In5CoYb (No. 123)
functional: r2SCAN
Yb 5d projected DOS at the Fermi level (states/eV per Yb atom): 0.27
Yb 4f projected DOS at the Fermi level (states/eV per Yb atom): 0.43
Co 3d projected DOS at the Fermi level (states/eV per Co atom): 0.70
In 5s projected DOS at the Fermi level (states/eV per In atom): 0.026
In 5p projected DOS at the Fermi level (states/eV per In atom): 0.17

Mg5Sc (No. 123)
functional: r2SCAN
Sc 3d projected DOS at the Fermi level (states/eV per Sc atom): 1.20